Computed values

Compound	Space group	Method	Remark	Result
PuAuRbS3	Cmcm, No. 63	r2SCAN+rVV10	-	band centre from the valence band top (filled shells, Pu 5f) -1.40 eV; electrons per atom (filled shells, S 3p) 4.6; band centre from the valence band top (filled shells, S 3p) -2.72 eV
Mn3LiS4F2	P-3m1, No. 164	r2SCAN+rVV10	-	energy of formation -1.48 eV/atom
Ga2Ir3Y	P6/mmm, No. 191	r2SCAN	metallic, and in good metals electrons carry most of the heat	bulk over shear modulus 2.01; longitudinal sound speed 4.98 km/s; transverse sound speed 2.72 km/s; mean sound speed 3.03 km/s; Debye temperature 351 K; minimum lattice thermal conductivity 0.88 W/(m K)
Li8P2S	Immm, No. 71	r2SCAN	-	mean Bader charge (Li) 0.86 e; mean Bader charge (P) -2.53 e; mean Bader charge (S) -1.84 e
Zn3FeZr4	P4/mmm, No. 123	r2SCAN	-	volume 17.9 Å³/atom
ZrCuI6	C2, No. 5	r2SCAN+rVV10	-	distance to the next valence band of its spin 0.01 eV
ReSrCl6	R-3, No. 148	r2SCAN+rVV10	-	field gradient Vzz (Sr) 0.015 ×10²¹ V/m²; field gradient's asymmetry (Sr) 0.98; quadrupole coupling size (Sr) 0.113 MHz; highest NQR line (Sr) 0.017 MHz; field gradient Vzz (Re) -0.54 ×10²¹ V/m²; field gradient's asymmetry (Re) 0.10
Co3O5B ludwigite	-	HSE06	-	theoretical band gap 2.80 eV
Ag6La2Ca	P6/mmm, No. 191	r2SCAN	-	mean Bader basin volume (Ca) 15.2 Å³; mean Bader basin volume (La) 23.6 Å³; mean Bader basin volume (Ag) 26.2 Å³
HfFeB2	Pnma	r2SCAN	-	plasma frequency 2.62 eV; rms Fermi velocity 3.04 ×10⁵ m/s; resistivity times mean free path 23.9 ×10⁻¹⁶ Ω m²; lowest plasma frequency 2.53 eV; highest plasma frequency 2.72 eV; resistivity times mean free path along best axis 23.3 ×10⁻¹⁶ Ω m²
YZr2Ga4	I4/mmm	r2SCAN	-	field gradient Vzz (Y) 9.38 ×10²¹ V/m²; field gradient's asymmetry (Y) 0.00; field gradient Vzz (Zr) -4.95 ×10²¹ V/m²; field gradient's asymmetry (Zr) 0.00; quadrupole coupling size (Zr) 21.1 MHz; highest NQR line (Zr) 6.32 MHz
Au3Ca2Sr	Cmmm, No. 65	r2SCAN	-	plasma frequency 5.94 eV; rms Fermi velocity 7.20 ×10⁵ m/s; resistivity times mean free path 10.8 ×10⁻¹⁶ Ω m²; lowest plasma frequency 5.75 eV; highest plasma frequency 6.04 eV; resistivity times mean free path along best axis 10.6 ×10⁻¹⁶ Ω m²
Sn2PdSrSi	I4mm, No. 107	r2SCAN	-	volume 23.5 Å³/atom
Pd2YGe	Pnma, No. 62	r2SCAN	-	bulk modulus 127 GPa
BaRu4Sn6	I-42m	r2SCAN	-	volume 22.0 Å³/atom
Am2CuCsSe4	Cmcm, No. 63	r2SCAN+rVV10	-	energy of formation -1.54 eV/atom